Calculations on O interstitial in amorphous InGaZnO4 (site of a peroxide dumbbell at defect charge 0, one O lying 1.88 Å from Ga and 2.07 Å from Zn, its partner 2.00 and 2.22 Å from two Zn atoms) with HSE06 (relaxed in HSE06) (remark: a learned potential made the glass; not checked against measurements, and a related check on crystals missed; one site in one model) yield a transition level below conduction band (0/-1) of 0.65 eV and a transition level above valence band (0/-1) of 1.99 eV.
Calculations on Mo(CH3C(CH2)(CH3)N)((CH3)3CN)(N(CH3)2)2 adsorbed on Si-terminated tetragonal MoSi2(112) with r²SCAN+rVV10//rev-vdW-DF2 (remark: the same calculation in rev-vdW-DF2 missed its lab check) yield a formation energy (against Mo(s), CH4(g), NH3(g) and H2(g)) of 8.54 eV.
Calculations on a single Mo atom adsorbed on a pseudomorphic Rh bilayer on Ru(0001) with transition-state theory on PBEsol (remark: not checked against measurements; the added element's arrangement is assumed) yield a rate per path of hopping in the easiest direction (25 °C) of 2800 s⁻¹, a rate per path of hopping in the easiest direction (100 °C) of 190000 s⁻¹, a rate per path of hopping in the easiest direction (250 °C) of 2.3e+07 s⁻¹ and a rate per path of hopping in the easiest direction (400 °C) of 3.4e+08 s⁻¹.
With PBE0-D3(BJ)//ωB97X-D3(BJ), we obtain for the gas-phase dissociative ionization e⁻ + Mo(cod)(CO)3 → Mo(CO)3⁺ + cod + 2 e⁻ (cod: 1,5-cyclooctadiene) (remark: not checked against measurements) a thermochemical threshold energy at 0 K of 10.43 eV.
Calculations on the aqueous conversion of [Cu(C2H3N3)2(H2O)3]²⁺ (square pyramidal, doublet, ligand bound by 2 ring N, protonated at ring N ×2) to [Cu(C2H3N3)2(H2O)4]²⁺ (octahedral, doublet, ligand bound by 2 ring N, protonated at ring N ×2) (balanced by liquid water; ligand, in any protonation state: 1,2,4-triazole) with ωB97M-V/SMD//B3LYP-D4 with 12 explicit outer waters and a learned potential's vibrations (remark: not checked against measurements; unsure by about 10 kJ/mol) yield a standard Gibbs energy change at 25 °C of 11.0 kJ/mol.
With r²SCAN+rVV10, we obtain for the etch step CHF3(g) → CF2 (near the surface, with no covalent bond to it) + F (on 1 Hf) + H (on 1 O) (CHF3 breaking its C-F bond) on amorphous HfO2 with an unpassivated surface (in-plane supercell area: 1.19 nm2) (remark: not checked against measurements; one patch of a glass that a learned potential made) an adsorption energy before reaction (negative if bound) of -0.88 eV and a reaction energy (from the separated reactants to the product) of -0.56 eV.
With RPBE//rev-vdW-DF2, we obtain for the reaction Rh(acac)3* → Rh(CH3C(O)CHC(CH2)O)(acac)2* + H* on Rh(111) precovered with 5.1 O per nm² (1.57 nm² cell, acac: acetylacetonate) (remark: any barrier to entering the layer is left out) an energy of the transition state relative to the gas-phase reactant of 3.35 eV.
Calculations on an O atom (bonded to 2 Ga and 1 Zn; 3.92 Å from the defect) at interstitial H (charge -1; as a hydroxyl; nearest metals Ga at 2.4 Å, Ga at 2.4 Å, Ga at 2.4 Å, Ga at 2.5 Å and Ga at 2.8 Å) in non-crystalline In–Ga–Zn oxide with [In]:[Ga]:[Zn] = 1:4:1 with DFT (r2SCAN) (remark: such values missed their lab check; a learned potential made the glass; it may ionize in a larger cell; metals trap two of the electrons, and in HSE06 such forms are almost never as stable as charge +1) yield a quadrupole coupling C_Q of ¹⁷O of 4.74 MHz and a field-gradient asymmetry η of 0.42.
Calculations on Hf0.5Zr0.5O2:Pb (Pca2₁, 3.12% cation-site substitution, 1.56% of O sites vacant for charge balance) (fully relaxed, single Zr16Hf15PbO63 SQS) with r²SCAN+rVV10 yield a mean Bader charge of Pb of 1.36 e, a mean Bader charge of Hf of 2.73 e, a mean Bader charge of Zr of 2.69 e and a mean Bader charge of O of -1.35 e.
Calculations on w-AlN:In with In at 8.33% of cation sites ((0001) film, ε_xx = ε_yy = +2%, single SQS cell (Al44In4N48), lowest unconstrained switching pathway found, 48 f.u. switched) with r²SCAN+rVV10 yield a volume per cation site (at the transition state) of 22.30 Å³, a c/a ratio (at the transition state) of 1.570 and a calculated band gap (at the transition state) of 3.46 eV.
With LAK on r²SCAN geometries, we obtain for P-4m2 Si3Ge with 1.9×10²⁰ B atoms/cm³ occupying 1.56% of the Ge positions (long-range-ordered alloy, regularly spaced neutral dopants, constrained to the pristine r2SCAN cell, no SO coupling) (remark: not checked against measurements) a number of free holes per dopant of 1.
Calculations on the aqueous conversion of [TiF2(OH)2(H2O)2] (distorted octahedral, singlet) to [TiOF2(H2O)2] (square pyramidal, singlet) (water gained or lost referenced to the liquid) with PBE0-D3(BJ)/SMD//B3LYP-D4 with no outer waters (remark: not checked against measurements) yield a standard Gibbs energy change at 25 °C of 14.9 kJ/mol.
Calculations on the aqueous conversion of [Ru(C3H5O3)(H2O)4]²⁺ (octahedral, doublet, ligand bound by 1 alcohol OH and 1 carboxyl O, protonated at coordinated alcohol O) to [Ru(C3H5O3)(H2O)5]²⁺ (octahedral, doublet, ligand bound by 1 alcohol O, protonated at carboxyl O) (balanced by liquid water; ligand, in any protonation state: L-lactate) with ωB97M-V/SMD//B3LYP-D4 with 12 explicit outer waters and a learned potential's vibrations (remark: not checked against measurements; unsure by about 10 kJ/mol; a structure keeps a stray imaginary mode) yield a standard Gibbs energy change at 25 °C of 6.0 kJ/mol.
Calculations on the gas-phase reaction MoO2Cl2 + HF → MoO2FCl + HCl with r²SCAN-D4//PBE0-D3(BJ) (remark: not checked against measurements; the barrier from the reactants' complex may be much higher) yield an activation enthalpy at 298 K (one step, from separated reactants) of 27.1 kJ/mol.
Calculations on a vanadium substitutional in cubic C (space group Fd-3m) (-1 charge state with 2 unpaired e⁻) with DFT (PBEsol) (remark: from a small supercell, whose images affect the defect strongly) yield a distance from V to C (the 4 nearest C) of 1.81 Å and a stretching force constant between V and C (the 4 nearest C) of 28.3 eV/Å².
Calculations on cubic AlScAg2 (space group Fm-3m) (relaxed using the r2SCAN functional) with r²SCAN + SOC yield a mean Fermi velocity of 6.74 ×10⁵ m/s.
Calculations on C2H5* → CH3* + CH2* on Si-terminated tetragonal WSi2(112) with rev-vdW-DF2 (remark: not checked against measurements; the surface itself rearranges) yield a reaction energy (each species adsorbed separately) of -0.06 eV.
Calculations on AsI3 in the solid state (R-3 phase, molecular solid, 2 formula units in each primitive cell) with PBE0-D4//rev-vdW-DF2 (remark: the same calculation in rev-vdW-DF2 missed its lab check on differences between like compounds; melting and decomposition are ignored; the crystal's bond lengths may be wrong, to judge by measurements; the molecule's bonding changes as it leaves the crystal; the crystal's vibrations may need more k-points) yield a log10 of the vapor pressure in Pa (25 °C) of -2.6, a log10 of the vapor pressure in Pa (150 °C) of 2.5, a log10 of the vapor pressure in Pa (200 °C) of 3.7, a log10 of the vapor pressure in Pa (250 °C) of 4.7 and a sublimation temperature at a vapor pressure of 1 Torr of 411 K.
With DFT (r2SCAN), we obtain for Bi_In in bixbyite In2O3 (6-fold O-coordinated In site, mean distance 2.19 Å, total magnetic moment 0 μB for q = +2 and 1 μB for q = +1, metastable configuration for q = +2) (remark: from an extrapolated curve; such barriers missed their lab check, and real ones can be far lower) a classical capture barrier from the configuration-coordinate curves (electron capture at charge +2) of 0.00 eV and a Marcus capture barrier (electron capture at charge +2) of 0.00 eV.
With LAK on r²SCAN geometries, we obtain for a Zn atom (neighbours O at 1.94, 1.96 and 1.98 Å; H at 1.79 Å; nearest metal Zn at 2.81 Å; 1.79 Å from the defect) at interstitial H (charge 0; as H on metal; nearest metals Zn at 1.8 Å, Zn at 1.8 Å, Ga at 3.1 Å, In at 3.1 Å and Zn at 3.2 Å) in amorphous In-Ga-Zn oxide (In:Ga:Zn = 1:1:4) (remark: a learned potential made the glass; the structure isn't a minimum in HSE06; the isotropic part lacks core polarization; this form is never the stable one in HSE06) an isotropic ⁶⁷Zn hyperfine coupling of -33.6 MHz, a principal ⁶⁷Zn hyperfine value (smallest in size) of -22.4 MHz, a principal ⁶⁷Zn hyperfine value (middle in size) of -34.0 MHz and a principal ⁶⁷Zn hyperfine value (largest in size) of -44.3 MHz.
Calculations on a surface O atom (bonded to H and Si; 0.3 Å below the surface's top heavy atom; one of 2 alike) of dried amorphous SiO2 surface with strained, exposed Si and a free OH density of 1.4 nm⁻² with r²SCAN+rVV10 (remark: one small patch, and a learned potential made the glass; the surface is metastable, as it has a lower form) yield a bond length O-H of 0.96 Å and a bond length O-Si of 1.62 Å.
Calculations on butanal adsorbed on amorphous WO3 with an OH density of 4.1 nm⁻², as a model of native W oxide (surface cell area 1.46 nm², p = 10 Pa) with transition-state theory on optB88-vdW//r²SCAN+rVV10 (remark: not checked against measurements; one patch of a glass that a learned potential made) yield a log10 of the equilibrium fractional coverage by the intact molecule, ignoring reactions (250 °C) of -2.7.
With rev-vdW-DF2 on r²SCAN+rVV10 geometries, we obtain for single Au atom on free-standing monolayer 1H-MoSe2 with a V_MoSe3 vacancy complex (one Mo and three neighbouring Se, cut from the upper face) (remark: the same calculation in r2SCAN+rVV10 missed its lab check) a binding energy (at its deepest site, against the free atom, positive if bound) of 3.29 eV, an energy relative to the free atom (at the transition state for passing through) of -2.82 eV, an energy relative to an adatom on the pristine sheet (at its deepest site) of -2.35 eV and an energy relative to an adatom on the pristine sheet (at the transition state for passing through) of -1.88 eV.
Calculations on monoclinic P21/c ZrO2 doped with 6.25% Ce on the cation sites (lattice-matched to the polar phase's (001) plane under +3% biaxial strain, own minimum-energy orientation, cation disorder from a single Zr30Ce2O64 SQS) with r²SCAN+rVV10 yield a mean Bader charge of Ce of 2.41 e, a mean Bader charge of Zr of 2.68 e and a mean Bader charge of O of -1.33 e.